Calculated properties

RPBE predicts that a single Zr adatom at a square-microfacet (A-type) step on the Ni(111) surface has a distance to the nearest Ni atom at the step's foot of 2.47 angstrom, a Bader charge at the step's foot of 1.26 e and a magnitude of the Hirshfeld spin moment at the step's foot of 0.29 μ_B.